[HSE06@PBE] GeSi2N4 (space group Pm), -1.5% (100) biaxial strain: calculated E_gap = 5.17 eV
[GGA-PBEsol] AlTi6SiC4 (space group P-6m2), +3% (0001) biaxial strain: strain-induced change in total energy = 26.32 meV/atom, mean in-plane normal stress in the tension-positive convention = 11.25 GPa
[GGA-PBEsol] ordered Sn1.5Ge1.5N4 (space group R3): formation energy = 0.10 eV per atom
[GGA-PBE] GaAuSSe, ultrathin sheet (remark: doubtful): WF = 5.43 eV
[r²SCAN] IrNb (space group Pmma), at the lattice parameters of WIr: density of electronic states g(E) within roughly 0.2 eV on either side of the Fermi level = 0.854 states/eV per atom
[GFN1-xTB (tight binding)] PbSi3C2Ge2 (space group P3m1), at 6 GPa: V/N = 16.3 Å^3/atom
[MACE-MPA-0 (machine-learned potential)] Mg2CaLi (space group P4/mmm), +3.6% (001) biaxial strain: V/N = 26.6 Å^3/atom
[LDA] WMo3S6Se2 (space group Cm), at 3 GPa: calculated E_gap = 0.61 eV